Computed values

Q: What does HSE06 give for Ni3P2 in P-4m2 (+3% uniaxial strain along [100], other dimensions held)?
A: The calculated band gap is 0.00 eV.

Task: estimate the HSE12 result for Hf3Si5Ge in C2 (on the lattice of Ti3Si5Ge).
Answer: calculated band gap 0.00 eV

Task: estimate the PET-OMAD-S+D3(BJ) (machine-learned potential) result for C4H6O2Se2 in P-1.
Answer: volume 10.7 Å³ per atom

Q: What does HSE06 give for SrCa3Po4 in Pm-3m (+0.5% biaxial strain in the (110) plane)?
A: The density is 5.920 g/cm³, the mean distance to the nearest neighbour is 3.316 Å, the shortest distance from Po to its first shell of neighbours is 3.316 Å, the longest distance from Po to its first shell of neighbours is 3.329 Å and the strain normal to the (110) plane is -0.375 %.

Q: What does r2SCAN give for Sr3Ta2TiO9 in P-3m1?
A: The volume is 12.8 Å³ per atom.

Q: What does HSE06 give for ferroelectric LiTaO3 in R3c (+1.12% shear strain between [0001] and [11-20]) (remark: doubtful)?
A: The hole mass (harmonic mean over directions) is 2.267 m_e.

Task: estimate the r2SCAN result for ZrTi2S in Cmcm.
Answer: density of states within about 0.2 eV of the Fermi level 0.648 states/eV per atom, shear modulus (Hill average) 85.77 GPa, Young's modulus (Hill average) 214.9 GPa, Poisson's ratio (Hill average) 0.253, longitudinal speed of sound in a polycrystal 6.832 km/s and transverse speed of sound in a polycrystal 3.929 km/s

Task: estimate the PBEsol result for Co2NbGe2 in I4/mmm.
Answer: formation energy -0.25 eV per atom

Task: estimate the HISS result for Mn3Sn in P63/mmc (+1.2% shear strain between [0001] and [1-100]).
Answer: calculated band gap 0.00 eV

Task: estimate the HSE06 result for Pt2ZnIn2 in P-3m1 (at 8 GPa).
Answer: bulk modulus 170 GPa

Q: What does HSE06+D3 give for Xe in Fm-3m?
A: The density is 3.028 g/cm³, the mean distance to the nearest neighbour is 4.670 Å, the lattice constant a is 6.604 Å and the mean distance from the Xe site to its 12 nearest neighbours is 4.670 Å.
In the lab, it shows a = 6.25 Å (fcc). In the lab, Xe (solid, Fm-3m) shows a density of 3.78 g/cm³ (solid, cryogenic).

Task: estimate the SevenNet-0 (machine-learned potential) result for SrLaVO4 in Cmcm.
Answer: volume 14.0 Å³ per atom

Task: estimate the r²SCAN+SOC result for WGaF6 in F-43m.
Answer: formation energy -2.38 eV per atom

Q: What does PBEsol give for HfTi3O8 in Cm (+1% biaxial strain in the (001) plane)?
A: The volume is 12.1 Å³ per atom.

Q: What does r²SCAN+rVV10 give for Ta4Pt5Pd in P4/mmm (+3% uniaxial strain along [100])?
A: The volume is 16.0 Å³ per atom.

Q: What does rev-vdW-DF2 give for Hf3TiO8 in Pmmm (at 4.5 GPa)?
A: The volume is 10.2 Å³ per atom.

Q: What does PBEsol give for Cr2FeGaN in P4/mmm (+2.4% biaxial strain in the (001) plane, other dimensions held)?
A: The net magnetic moment is 0.26 μB per atom.

Task: estimate the PBEsol+DMFT result for La2CrIr3P4 in P-4m2.
Answer: largest lasting moment of a d shell in the paramagnet 2.724 μB and largest instantaneous moment of a d shell 3.170 μB

Task: estimate the HSE06 result for HfTa4Fe in C2/m.
Answer: calculated band gap 0.00 eV

Task: estimate the PBEsol result for HgMoO4 in P2/c.
Answer: static dielectric constant 22.2

Q: What does HLE16 give for C18H4Cl4As4S4 in P-1 (+3% uniaxial strain along [001]) (remark: doubtful)?
A: The hole mass (harmonic mean over directions) is 2.790 m_e.

Task: estimate the SevenNet-0 (machine-learned potential) result for Ta3Cr7FeAl in P3m1.
Answer: formation energy -0.22 eV per atom

Q: What does r2SCAN give for LaLuCu2O5 in Cm (+3.6% uniaxial strain along [010])?
A: The longest distance from Lu to its first shell of neighbours is 2.759 Å and the mean transverse strain is -0.994 %.

Q: What does rVV10 give for C4H5IN2O in P-1 (-1.5% biaxial strain in the (010) plane)?
A: The hole mass (harmonic mean over directions) is 2.876 m_e, the energy relative to the unstrained cell is 0.523 meV/atom and the mean in-plane stress, positive in tension is -0.497 GPa.